Calculated properties

A Zn atom (with a share of the trapped electrons; neighbours O at 2.02, 2.03 and 2.07 Å; nearest metal Ga at 2.63 Å; 1.59 Å from the defect) at an O vacancy holding one H (charge -1; as H on metal; the missing O was bonded to 1 Ga and 2 Zn; nearest metals Zn at 1.3 Å, Zn at 1.6 Å, Ga at 1.7 Å, In at 3.1 Å and Zn at 3.5 Å) in a-InGaZnO4 at a low density of 5.24 g/cm³ was studied in HSE06 ΔSCF on r2SCAN geometries (remark: not checked against measurements; a learned potential made the glass; metals trap two of the electrons, and in HSE06 such forms are almost never as stable as charge +1; without the cell's charged background, about 0.2 eV higher per unit of positive charge), where its ΔEB(Zn 2p) with respect to the pristine-film Zn average equals -0.13 eV.
Within HSE06 ΔSCF on r2SCAN geometries, a Zn atom (neighbours O at 1.99, 2.03, 2.05, 2.09 and 2.44 Å; nearest metal Zn at 2.97 Å) in amorphous oxide with a metal composition of In:Ga:Zn = 2:2:1 (no defects, quench #6) (remark: not checked against measurements; a learned potential made the glass) is found to have a ΔEB(Zn 2p) with respect to the pristine-film Zn average of 0.11 eV.
A Zn atom (with a share of the trapped electrons; neighbours O at 1.97, 2.00 and 2.01 Å; nearest metal Zn at 2.60 Å; 3.12 Å from the defect) at an O vacancy holding one H (charge -1; as H on metal; the missing O was bonded to 1 Ga and 3 Zn; nearest metals Ga at 1.7 Å, Zn at 2.0 Å, Zn at 2.7 Å, Zn at 3.1 Å and Zn at 3.2 Å) in amorphous oxide with a metal composition of In:Ga:Zn = 1:3:6 was studied in HSE06 ΔSCF on r2SCAN geometries (remark: not checked against measurements; a learned potential made the glass; it may ionize in a larger cell; metals trap two of the electrons, and in HSE06 such forms are almost never as stable as charge +1; without the cell's charged background, about 0.2 eV higher per unit of positive charge), where its ΔEB(Zn 2p) with respect to the pristine-film Zn average equals -0.89 eV.
Within HSE06 ΔSCF on r2SCAN geometries, a metal with a share of the trapped electrons at interstitial H (charge -1; with two electrons trapped on metals) in amorphous In-Ga-Zn oxide (In:Ga:Zn = 4:2:3) (remark: not checked against measurements; a learned potential made the glass; without the cell's charged background, about 0.2 eV higher per unit of positive charge; most sites may ionize in a larger cell; some sites include a lasting rearrangement of the glass; most sites are probably less stable than at charge +1) is found to have a ΔEB(Zn 2p) relative to the Zn average in the defect-free film (mean of 5 sites where the atom is Zn) of -0.18 eV, a min. ΔBE(Zn 2p) (5 Zn sites, vs. mean Zn BE of the defect-free film) of -0.49 eV and a Zn 2p BE shift vs. the defect-free film's Zn mean (highest of 5 sites occupied by Zn) of 0.30 eV.